Calculated properties

Within transition-state theory on r2SCAN+rVV10, the reaction O-H* + TiBr4 → O-TiBr3* + HBr (first ligand exchange) on α-cristobalite SiO$_2$(101) surface with 4.9 single silanol groups/nm² (simulation cell of area 1.63 nm²) (remark: this method missed its lab check on barriers) is found to have a log10 of the rate of crossing the barrier in s⁻¹ (from the gas at 1 Torr, per free site, 100 °C) of 0.6, a log10 of the rate of crossing the barrier in s⁻¹ (from the gas at 1 Torr, per free site, 200 °C) of 0.4, a log10 of the rate of crossing the barrier in s⁻¹ (from the gas at 1 Torr, per free site, 300 °C) of 0.3, a log10 of the rate of crossing the barrier in s⁻¹ (from the gas at 1 Torr, per free site, 400 °C) of 0.2, a log10 of the rate constant of crossing the barrier in s⁻¹ (from the adsorbed state, 100 °C) of 4.7 and a log10 of the rate constant of crossing the barrier in s⁻¹ (from the adsorbed state, 200 °C) of 6.3.
The reaction SiH4(g) + H* → SiH3* + H2(g) (exchange with a surface group; the molecule's Si atom gives one of its own H atoms to the leaving group, and takes the surface's) at a surface Si atom that is rebonded to a step on Si(001)-(2×1):H with rebonded SB steps (surface supercell of 4.73 nm²) was studied in transition-state theory on r2SCAN+rVV10 (remark: not checked against measurements), where its log10 of the rate of crossing the barrier in s⁻¹ (from the gas at 1 Torr, per free site, 400 °C) equals -10.6, its log10 of the rate of crossing the barrier in s⁻¹ (from the gas at 1 Torr, per free site, 600 °C) equals -7.0, its log10 of the rate of crossing the barrier in s⁻¹ (from the gas at 1 Torr, per free site, 800 °C) equals -4.6 and its log10 of the rate of crossing the barrier in s⁻¹ (from the gas at 1 Torr, per free site, 1000 °C) equals -3.0.